Simulation summary

| Crystal | Symmetry | Case | experimental value | Theory | Remark | Result |
|---|---|---|---|---|---|---|
| scandium platinum silicide (ScPt2Si) | Cmcm | (010) surface plane, 9.8-Å-thick slab | - | r2SCAN | - | DOS within ~0.2 eV of EF 0.299 states/eV per atom |
| SrLaIr intermetallic | P3m1 | Y_La center, 1/9 substitution | - | r2SCAN | - | substitution energy E_sub 0.27 eV |
| palladium niobium sulfide (PdNb2S6) | C2/m | Vac_S^{0} center (site 1 of 3), 27-atom simulation cell | - | HSE06 | - | DOS within ~0.4 eV of EF 0.232 states/eV per atom |
| CdInGaSe2Te2 | C2 | - | - | HISS+SOC | - | calculated largest eigenvalue gap in the neighborhood of the Fermi level 1.981 eV; calculated energy gap between occupied and unoccupied states 1.981 eV |
| Ga3BN2P2 | P3m1 | Vac_Ga^{0} center (site 2 of 3), 32-atom simulation cell | - | r2SCAN+D4 | - | DOS within ~0.4 eV of EF 0.136 states/eV per atom |
| CaMgGa2 intermetallic | Fm-3m | (110) surface plane, 9.8-Å-thick slab | - | LDA | doubtful | electron work function 3.04 eV |
| CdZnSeTe | Pm | Bi_Te center (next to 1 Cd and 3 Zn), 1/8 substitution | - | vdW-DF3-opt1 | doubtful: it includes the strain energy of another functional's geometry | substitution energy E_sub 1.90 eV |
| HfTi5C3N3 | P4mm | Vac_C^{0} center (site 3 of 3), 48-atom simulation cell | - | r2SCAN | - | DOS within ~0.4 eV of EF 0.324 states/eV per atom |
| CsPdO6I | P312 | Kr_i^{0} center, 27-atom simulation cell | - | HISS | - | calculated largest eigenvalue gap in the neighborhood of the Fermi level 4.102 eV; calculated energy gap between occupied and unoccupied states 4.102 eV |
| Pt4AgCu5 | - | (101) film, about 8 Å thick ({501} on the underlying tetragonal axes), with Ru for the outermost Cu | - | r2SCAN | - | magnetization M 0.13 μB/atom |
| Ir4NbSn7 | Fd-3m | far pair | - | revTPSS | doubtful | DOS within ~0.4 eV of EF 0.426 states/eV per atom |
| thallium nickel oxide (TlNiO3) | Pnma | (100) surface plane, 8.0-Å-thick slab | - | HSE06 | - | magnetization M 0.20 μB/atom |
| In2MnTi2S6 | C2/m | - | - | r2SCAN | - | E_form -1.12 eV per atom |
| BaNiGe2 | R-3m | (11-20) surface, 6.1 Å film | - | r2SCAN+rVV10 | - | DOS within ~0.2 eV of EF 0.621 states/eV per atom |
| wurtzite-stannite Cu2HgSiS4 | - | - | - | LDA | - | calculated largest eigenvalue gap in the neighborhood of the Fermi level 0.381 eV; calculated energy gap between occupied and unoccupied states 0.381 eV |
| cadmium mercury selenide (Cd3HgSe4) | Pmn21 | - | - | LDA | - | volume 27.7 Å³/atom |
| NbW3S4Se4 | P-6m2 | Vac_S^{0} center (next to 3 W), 36-atom simulation cell | - | rev-vdW-DF2 | - | DOS within ~0.4 eV of EF 0.295 states/eV per atom |
| tungsten molybdenum germanide (WMoGe4) | Cmmm | (010) surface plane, 16.4-Å-thick slab | - | r2SCAN | - | DOS within ~0.2 eV of EF 0.453 states/eV per atom |
| Hf2Zr2Co2In5 intermetallic | P2/m | In_Hf^{0} center, 33-atom cell, chemical potentials of the pure elements | - | r2SCAN | - | formation enthalpy 1.47 eV |
| Zr2AlC | R-3m | (11-20) surface, 6.6 Å film | - | r2SCAN+SOC | - | DOS within ~0.2 eV of EF 0.729 states/eV per atom |
| chalcopyrite ZnSnP2 | I-42d | Pd_Zn center, 1/8 substitution | ZnSnP2 (chalcopyrite, I-42d): band gap 1.45 eV (300 K, direct, undoped) | HSE06 | - | calculated largest eigenvalue gap in the neighborhood of the Fermi level 0.882 eV; calculated energy gap between occupied and unoccupied states 0.000 eV |
| PdSe6Br2 | P-1 | Vac_Br^{0} center, 27-atom simulation cell | - | r2SCAN+D3(BJ) | - | average outward displacement of the defect's nearest neighbors 0.431 Å; largest atomic shift in the host crystal 0.688 Å |
| Hf4TiC2N3 | Immm | P_C center, 1/6 substitution | - | r2SCAN | - | DOS within ~0.4 eV of EF 0.323 states/eV per atom |
| Y4ScAu5 intermetallic | P4/mmm | (110) surface plane, 7.4-Å-thick slab | - | PBEsol | - | DOS within ~0.2 eV of EF 0.869 states/eV per atom |
| Ba2RaAl3Si3H3 | R3 | - | - | r2SCAN | - | E_form -0.51 eV per atom |
| trigonal LiNbO3 | - | - | band gap 4.0 eV (trigonal) | HSE06 | - | calculated largest eigenvalue gap in the neighborhood of the Fermi level 5.039 eV; calculated energy gap between occupied and unoccupied states 5.039 eV |
| AgSe2NbO7 | Cmcm | S_Se center, 1/8 substitution | - | MACE-MPA-0+D3(BJ) (machine-learned potential) | - | substitution energy E_sub -0.92 eV |
| Sc6IrAg5 intermetallic | Cmmm | - | - | PBEsol | - | B0 101 GPa |
| MgSc2Co intermetallic | P4/mmm | - | - | PBEsol | doubtful | average electron speed at the Fermi level 3.496 10⁵ m/s |
| zirconium nickel silicide (ZrNiSi) | Imm2 | Nb_Zr center (site 1 of 2), 1/8 substitution | - | PBEsol | - | substitution energy E_sub 0.64 eV |
| Mg2Au9 intermetallic | P-1 | - | - | r2SCAN | - | DOS within ~0.4 eV of EF 0.262 states/eV per atom |
| hafnium nickel germanide (Hf4NiGe) | I422 | (100) surface plane, 9.7-Å-thick slab | - | PBEsol | - | calculated electronic band gap 0.00 eV |